DFT results

Within GGA-PBEsol, Hf4GaAlC2 [P-6m2] is found to have a bulk modulus B of 147 GPa.